{"compound": "Cu diffusion along the (10-12)[1-210] symmetric tilt grain boundary in hcp Ru", "method": "r2SCAN meta-GGA", "remark": "this method missed its lab check", "migration energy of the Cu–vacancy pair on Ru sites along [12̄10] [eV]": 2.30, "migration energy of the Cu–vacancy pair on Ru sites along [101̄1̄] [eV]": 2.57, "migration activation energy E_m of interstitial(cy) Cu parallel to [12̄10] [eV]": 0.72}
{"compound": "Ti₂InC MAX phase", "method": "HSE06 hybrid DFT", "remark": "not checked against measurements", "ρ₀λ product along a (constant mean free path approximation) [×10⁻¹⁶ Ω m²]": 14.5, "(ρ₀λ)_c, constant mean free path [×10⁻¹⁶ Ω m²]": 82.8, "(ρ₀λ)_avg, average over transport directions, constant mean free path [×10⁻¹⁶ Ω m²]": 19.9}
{"compound": "an adatom of W on free-standing monolayer 2H-MoS2", "method": "HSE06 hybrid DFT", "remark": "the same atoms are lower as another defect; not checked against measurements", "neutral defect formation energy referenced to bcc W [eV]": 6.03}
{"compound": "the gas-phase reaction InCl2(acac) → InCl2 + acac", "system": "acac: acetylacetonato", "method": "ωB97M(2)//PBE0-D3(BJ)", "remark": "not checked against measurements", "bond dissociation enthalpy, ΔH_298 [kJ mol⁻¹]": 373.2}
{"compound": "the gas-phase reaction AlMe(NH2)2 → Al(NH2)2 + Me", "method": "ωB97M-V//PBE0-D3(BJ)", "remark": "not checked against measurements", "bond dissociation enthalpy, ΔH_298 [kJ mol⁻¹]": 369.4, "ΔG (298 K, 1 bar) [kJ mol⁻¹]": 324, "ΔG (500 K, 1 bar) [kJ mol⁻¹]": 292, "ΔG (700 K, 1 bar) [kJ mol⁻¹]": 260}
{"compound": "gaseous Ni(CO)3(PMe3)⁻", "system": "doublet, anion of: tricarbonyl(trimethylphosphine)nickel", "method": "ωB97X-D3(BJ)", "remark": "the ion is at best metastable", "shortest center-to-ligand Ni-C distance [angstrom]": 1.768, "longest center-to-ligand Ni–C distance [angstrom]": 2.025, "distance between Ni and P [angstrom]": 2.177, "smallest ∠(C–Ni–C) [deg]": 104, "largest ∠C–Ni–C [deg]": 122, "θ_min(C–Ni–P) [deg]": 95}
{"compound": "H-terminated Si₀.₅Ge₀.₅(100)-(2×1) with one H per dimer atom", "system": "reaction Si-H* + BCl3 → Si-BCl2* + HCl (ligand exchange on a hydrogen-ended surface), periodic surface cell, 1.22 nm²", "method": "ωB97M-V//r2SCAN+rVV10", "remark": "not checked against measurements; one random arrangement of the alloy", "adsorption energy of the reactant before it reacts (negative values mean binding) [eV]": -0.35, "reaction energy with both reactants and products at infinite separation [eV]": 0.55, "reaction energy from separated reactants to adsorbed products, before desorption [eV]": 0.34, "energy of desorption of the gaseous product [eV]": 0.20}
{"compound": "bare Co(0001) surface", "system": "bis(dimethylamino)dimethylsilane adsorbed, simulation cell cross-section 0.84 nm²", "method": "optB88-vdW//r2SCAN+rVV10", "remark": "not checked against measurements; crowded by its periodic images", "molecular ΔE_ads (negative for binding) [eV]": -1.23}
{"compound": "wurtzite Al₀.₆₇Sc₀.₃₃N(0001) thin-film capacitor with its top and bottom Ta(111) electrodes shorted together", "system": "8 cation planes thick, ordered alloy with zigzag chains of the rarer cation, bcc Ta strained to fit the film, single domain", "method": "r2SCAN+rVV10", "remark": "this method missed its lab check; the electrode is strained by up to 5.3%; an electrode reconstructed; an interface reacted; includes any change in the interface's bonding", "ΔΦ_B for electrons (P away from electrode − P toward electrode) [eV]": 0.47, "electron barrier for polarization away from the electrode minus that for polarization toward it, with the difference scaled to a thick film [eV]": 0.49, "eff. screening length [angstrom]": 0.020}
{"compound": "the aqueous cleavage of the B-O bond of B(OH)2-OSi(OH)3 (a cluster model of borosilicate glass) by water (helped by acetic acid)", "system": "3 further explicit waters, etchant at 1 mol/L, an alternative to the lowest path found, associative path", "method": "ωB97M-V/SMD//B3LYP-D4", "remark": "this method missed its lab check", "maximum Gibbs energy rise from the reactants or any minimum to a later transition state at 25 °C [kJ mol⁻¹]": 53.8}
{"compound": "monoclinic Nb₇P₄", "space_group": "C2/m", "method": "rev-vdW-DF2", "maximum phonon frequency without non-analytical term correction (NAC) [1/cm]": 440, "phonon zero-point energy [eV per atom]": 0.043, "lattice vibrational entropy at T = 298 K per mol of formula units [J/(mol K)]": 285.2}
{"compound": "gas-phase PtF₆···Si₂H₆ adduct formed prior to ligand exchange to PtHF₅ and SiH₃SiH₂F", "system": "total spin 1", "method": "ωB97X-D3(BJ)", "r(Pt–F) of the scissile bond [angstrom]": 2.07, "MBO(Pt–F) for the bond broken during the reaction": 0.31, "r(Si–H) of the scissile bond [angstrom]": 1.47, "MBO(Si–H) for the bond broken during the reaction": 0.94, "Pt-H internuclear distance for the bond formed in going from reactants to products [angstrom]": 3.51, "MBO of the Pt–H bond that forms in the reaction": 0.00}
{"compound": "low-density amorphous InGaZnO₄ (4.75 g/cm³)", "system": "O atom (bonded to 1 In and 2 Ga; 2.64 Å from the defect) at interstitial H (charge -1; as H on metal; nearest metals Ga at 1.5 Å, In at 3.0 Å, Ga at 3.2 Å, Ga at 3.4 Å and Ga at 3.5 Å)", "method": "HSE06 on r2SCAN geometries", "remark": "such values missed their lab check; a learned potential made the glass; usually not the lowest form at this charge", "¹⁷O QCC (C_Q) [MHz]": 5.60}
{"compound": "dissociative ionization of gaseous Fe(O₂CH)₂ by electron impact to give Fe(O₂CH), rearranged O₂CH⁺ and 2 outgoing electrons", "method": "ωB97M-V//ωB97X-D3(BJ)", "remark": "not checked against measurements; a ground state's spin is unsure", "minimum energy thermochemically required for the reaction at 0 K [eV]": 12.57}
{"compound": "HfO₂:(Lu,Nb) in the polar Pca2₁ phase, on 12.5% and 12.5% of cation sites respectively", "system": "stress-free cell, one SQS of composition Hf₂₄Lu₄Nb₄O₆₄, uniform +P to -P reversal, polar ↔ spacer layers", "method": "DFT-LDA", "remark": "not checked against measurements; another path to the same state is lower", "ferroelectric switching barrier [meV per formula unit]": 117.4}
{"compound": "amorphous InGaZnO_x (In/Ga/Zn molar ratio 1/2/1)", "system": "In atom (bonded to 5 O; 2.64 Å from the defect) at interstitial H (charge -1; as a hydroxyl; nearest metals Ga at 2.3 Å, Zn at 2.3 Å, In at 2.6 Å, Ga at 2.8 Å and Ga at 3.0 Å)", "method": "LAK on r2SCAN geometries", "remark": "such values missed their lab check, which had only other elements; a learned potential made the glass; it may ionize in a larger cell; metals trap two of the electrons, and in HSE06 such forms are almost never as stable as charge +1", "quadrupole coupling constant C_Q of ¹¹⁵In [MHz]": 318}